Computed values

## clean Si-Co-Si trilayer-terminated CoSi2(111), Cl atom (in Cl3Ti; bonded to Ti) of reacted TiCl4 (split into Cl3Ti (on Co and Si) and Cl (on Co and Si)), at a coverage of 0.91/nm²
PBEsol ΔSCF on r2SCAN+rVV10 geometries results
remark: its lab check passed, but had no case like this; other products may be lower
chlorine 2p3/2 electron binding energy below the Fermi level after calibration against a single experimental peak: 197.86 eV

## clean a-InGaZnO4 slab, Cl atom (bonded to Si, and to Ga of the surface) of intact adsorbed SiHCl3, at a coverage of 0.86/nm²
HSE06 ΔSCF on r2SCAN+rVV10 geometries results
remark: its lab check passed, but had no case like this; one small patch, and a learned potential made the glass; partly dissociated, with a bond stretched by over 18%; at best metastable, as a reacted form is lower
Cl 2p3/2 XPS binding energy referred to the vacuum level of the surface before adsorption and calibrated to a single measured peak: 205.25 eV

## clean (110) surface of tungsten, Cl atom (in BCl; bonded to B) of reacted BCl3 (split into BCl (on W) and 2 × Cl (on W)), at a coverage of 0.88/nm²
PBEsol ΔSCF on r2SCAN+rVV10 geometries results
remark: its lab check passed, but had no case like this; other products may be lower
chlorine 2p3/2 electron binding energy below the Fermi level after calibration against a single experimental peak: 198.51 eV

## bare monoclinic HfO2(-111), Cl atom (bonded to Si, and to Hf of the surface; one of 2 alike) of intact adsorbed SiCl4, coverage 0.76 per nm²
r2SCAN ΔSCF on r2SCAN+rVV10 geometries results
remark: its lab check passed, but had no case like this; at best metastable, as a reacted form is lower
Cl 2p3/2 XPS binding energy referred to the vacuum level of the surface before adsorption and calibrated to a single measured peak: 204.44 eV

## clean (110) surface of molybdenum, Cl atom (bonded to 3 Mo of the surface) of reacted HCl (split into Cl (on Mo) and H (on Mo)), at a coverage of 0.89/nm²
r2SCAN ΔSCF on r2SCAN+rVV10 geometries results
remark: other products may be lower
chlorine 2p3/2 electron binding energy below the Fermi level after calibration against a single experimental peak: 199.38 eV

## bare Rh(111), Cl atom (in Cl3Ti; bonded to Ti) of the adsorbed product of the step TiCl4 → TiCl3* + Cl*, coverage 1.01 per nm²
RPBE ΔSCF on r2SCAN+rVV10 geometries results
remark: its lab check passed, but had no case like this; the product may have lower forms
chlorine 2p3/2 electron binding energy below the Fermi level after calibration against a single experimental peak: 198.01 eV

## clean NiAl(110) slab, Cl atom (in C2H6ClSi; bonded to Si, and to Al of the surface) of reacted SiMe2Cl2 (split into C2H6ClSi (on Al and Ni) and Cl (on Al and Ni)), at a coverage of 1.08/nm²
RPBE ΔSCF on r2SCAN+rVV10 geometries results
remark: its lab check passed, but had no case like this; other products may be lower
chlorine 2p3/2 electron binding energy below the Fermi level after calibration against a single experimental peak: 199.15 eV

## clean (111) surface of iridium, Cl atom (bonded to Si) of intact adsorbed SiCl4, at a coverage of 0.98/nm²
PBEsol ΔSCF on r2SCAN+rVV10 geometries results
remark: its lab check passed, but had no case like this; at best metastable, as a reacted form is lower; a charge-transfer final state, so the main line may lie higher
chlorine 2p3/2 electron binding energy below the Fermi level after calibration against a single experimental peak: 198.77 eV

## SiO2(101) (α-cristobalite, 4.9 F nm⁻²), Cl atom (bonded to Hf; one of 4 alike) of intact adsorbed HfCl4, at a coverage of 0.61/nm²
r2SCAN ΔSCF on r2SCAN+rVV10 geometries results
remark: its lab check passed, but had no case like this
Cl 2p3/2 XPS binding energy referred to the vacuum level of the surface before adsorption and calibrated to a single measured peak: 205.32 eV

## clean (0001) surface of ruthenium, Cl atom (in Cl2Si; bonded to Si, and to Ru of the surface) of reacted SiH2Cl2 (split into Cl2Si (on Ru) and 2 × H (on Ru)), at a coverage of 0.99/nm²
PBEsol ΔSCF on r2SCAN+rVV10 geometries results
remark: its lab check passed, but had no case like this; other products may be lower
chlorine 2p3/2 electron binding energy below the Fermi level after calibration against a single experimental peak: 198.87 eV

## bare Si(100), with buckled dimers (p(2×2)), Cl atom (bonded to Zr, and to Si of the surface; one of 2 alike) of intact adsorbed ZrCl4, coverage 0.85 per nm²
r2SCAN ΔSCF on r2SCAN+rVV10 geometries results
remark: its lab check passed, but had no case like this; partly dissociated, with a bond stretched by over 18%; at best metastable, as a reacted form is lower
Cl 2p3/2 XPS binding energy referred to the vacuum level of the surface before adsorption and calibrated to a single measured peak: 204.78 eV

## hydroxylated anatase TiO2(001) surface (4.7 terminal OH/nm²), Cl atom (in Cl3Ti; bonded to Ti, and to Ti of the surface) of the adsorbed product of the step O-H* + TiCl4 → O-TiCl3* + HCl, at a coverage of 0.78/nm²
PBEsol ΔSCF on r2SCAN+rVV10 geometries results
remark: its lab check passed, but had no case like this; the real surface's full reconstruction is left out; the product may have lower forms
Cl 2p3/2 XPS binding energy referred to the vacuum level of the surface before adsorption and calibrated to a single measured peak: 204.16 eV